{"compound": "ordered Sn0.2Si0.3Ge0.5", "space_group": "No. 160", "system": "sheared by +1.5% between the [0001] and [1-100] axes", "method": "DFT (LDA)", "energy relative to the unstrained structure [meV atom⁻¹]": 0.698, "shear stress [GPa]": 0.648}
{"compound": "Nb2PdSi2", "space_group": "No. 71", "system": "-0.75% [100] uniaxial strain", "method": "DFT (PBEsol)", "density of electronic states g(E) within roughly 0.2 eV on either side of the Fermi level [states/eV per atom]": 0.338, "energy relative to the unstrained structure [meV atom⁻¹]": 0.627, "σ (uniaxial, tension positive) [GPa]": -1.731}
{"compound": "Ta2Si", "space_group": "I4/mcm", "method": "DFT (r2SCAN)", "remark": "without LO-TO splitting", "highest-frequency Γ mode without LO–TO splitting [cm^-1]": 437}
{"compound": "PtAl4", "space_group": "No. 139", "system": "using the CoAl4 cell parameters", "method": "MS1", "density of electronic states g(E) within roughly 0.2 eV on either side of the Fermi level [states/eV per atom]": 0.309}
{"compound": "Rb2CuF5", "space_group": "No. 123", "method": "DFT (PBEsol)", "remark": "not the ground state; doubtful; without LO-TO splitting", "highest-frequency Γ mode without LO–TO splitting [cm^-1]": 503}
{"compound": "MgZnCdO3", "space_group": "No. 1", "method": "DFT (r2SCAN)", "⟨ε∞⟩": 4.113, "n_avg (long-wavelength limit, mean over directions)": 2.028}
{"compound": "SrBaNI", "space_group": "No. 186", "method": "PET-OMAD-S (machine-learned potential)", "min. optical phonon freq. at Γ (imag. as negative) [cm^-1]": 30.02, "average lattice thermal conductivity at 300 K [W m-1 K-1]": 1.422, "lattice contribution to the thermal conductivity normal to the c axis at 300 K [W m-1 K-1]": 1.690, "κph ∥ c at 300 K [W m-1 K-1]": 0.887, "average κL at 300 K (isotopically pure) [W m-1 K-1]": 1.423}
{"compound": "CoSi", "space_group": "Immm", "system": "+3.38% shear strain between [010] and [001]", "method": "DFT (r2SCAN)", "calculated Eg [eV]": 0.0}
{"compound": "ZnAl2Se4", "space_group": "No. 121", "system": "ε_biax = +2% in the (110) plane, all other strains zero", "method": "PET-MAD-S 1.6+D3(BJ) (machine-learned potential)", "energy relative to the unstrained structure [meV atom⁻¹]": 6.965, "average in-plane stress (tensile positive) [GPa]": 2.234}
{"compound": "Ca2Zn3O5", "space_group": "No. 160", "method": "DFT (r2SCAN)", "electron band mass [mₑ]": 0.28}
{"compound": "Ag3Bi", "space_group": "No. 59", "method": "DFT (r2SCAN)", "remark": "without LO-TO splitting", "highest-frequency Γ mode without LO–TO splitting [cm^-1]": 138}
{"compound": "LaYOs4", "space_group": "No. 216", "method": "DFT (PBEsol)", "remark": "without LO-TO splitting", "highest-frequency Γ mode without LO–TO splitting [cm^-1]": 204}
{"compound": "ScCo2Cd", "space_group": "No. 12", "method": "DFT (r2SCAN)", "net magnetization [μ_B/atom]": 0.4}
{"compound": "ordered Ti3In0.5Ga0.5", "space_group": "No. 187", "method": "SCAN+rVV10", "density of electronic states g(E) within roughly 0.2 eV on either side of the Fermi level [states/eV per atom]": 0.848}
{"compound": "V5Zn", "space_group": "Cmmm", "system": "on the lattice of V5Au", "method": "hybrid DFT (HSE06)", "density of electronic states g(E) within roughly 0.2 eV on either side of the Fermi level [states/eV per atom]": 0.584}
{"compound": "Cu2MgIn2Se5", "space_group": "No. 8", "method": "DFT (PBEsol)", "G_VRH [GPa]": 20.02, "Young's modulus E in the Hill approximation [GPa]": 53.94, "Hill-averaged Poisson ratio": 0.347, "polycrystalline longitudinal elastic wave velocity vl [km/s]": 4.035, "polycrystalline shear wave velocity [km/s]": 1.951, "θD from the mean sound velocity [K]": 224.8}